{"compound": "Eu2IrH4", "space_group": "I4/mmm", "method": "r2SCAN", "shear modulus [GPa]": 26, "Young's modulus [GPa]": 67}
{"compound": "NaGdCl₄", "space_group": "P1̄", "method": "r2SCAN", "formation energy [eV per atom]": -2.44}
{"compound": "CdGeN₂", "space_group": "Pna2₁", "method": "HSE06", "calculated least direct gap [eV]": 2.31}
{"compound": "Na₂In₂GeSe₆", "space_group": "Cc", "system": "(010) facet", "method": "r2SCAN+rVV10", "surface energy [J/m²]": 0.44}
{"compound": "hcp Mg", "system": "(101̄0) facet", "method": "r2SCAN+rVV10", "surface energy [J/m²]": 0.79, "lab value": "Mg (P63/mmc): mean surface energy = 0.79 J/m²"}
{"compound": "Mn₂As", "space_group": "P4/nmm", "method": "r2SCAN", "bulk modulus [GPa]": 75}
{"compound": "weberite-type Na₂Te₂O₇", "system": "face: (0 1 1)", "method": "r2SCAN", "surface energy of the lowest termination of (011) [J/m²]": 0.79}
{"compound": "orthorhombic CaTiO₃", "space_group": "Pnma", "system": "bands: hse06, direction: fastest, kelvin: 300, field: 100, length: 50", "method": "ensemble Monte Carlo (on r2SCAN's valleys corrected by HSE06)", "remark": "with imaginary phonons left out, still rising where the simulation ends", "maximum drift velocity of electrons [10⁷ cm/s]": 0.92}
{"compound": "MoBe", "space_group": "Cmcm", "system": "(021) facet", "method": "r2SCAN", "work function [eV]": 4.73}
{"compound": "Ag₂Te₂S", "space_group": "C2/m", "method": "r2SCAN+rVV10", "density [g/cm³]": 6.25, "energy above competing phases [meV/atom]": 72, "cohesive energy [eV/atom]": 2.88, "states at Fermi level [per eV per atom]": 0.38}
{"compound": "V3Cr4", "space_group": "R3m", "method": "PBEsol", "mean surface energy of the equilibrium shape [J/m²]": 3.41, "share of the equilibrium shape on its main form of face [%]": 31, "flatness of the equilibrium shape": 1, "elongation of the equilibrium shape": 1.01, "sphericity of the equilibrium shape": 0.96, "formation energy of a 5 nm particle [eV per atom]": 0.240}
{"compound": "corundum-type Ti2O3", "space_group": "R-3c", "system": "(01-12) surface, sites: 1", "method": "RPA, on RPBE's structures", "adsorption energy of CO in the RPA [eV]": -0.56}
{"compound": "Cu2HgS3", "space_group": "Imm2", "method": "r2SCAN", "magnetic moment [μB per atom]": 0.00}
{"compound": "Ti₂SnC MAX phase", "system": "(0001) facet", "method": "r2SCAN", "surface energy [J/m²]": 1.81}
{"compound": "TiZn8Si7Sb16", "space_group": "I-4", "system": "(100) surface", "method": "r2SCAN", "surface energy [J/m²]": 0.63}
{"compound": "Sr₃Ta₂O₇", "space_group": "I4/mmm", "method": "HSE06", "calculated band gap [eV]": 0.00}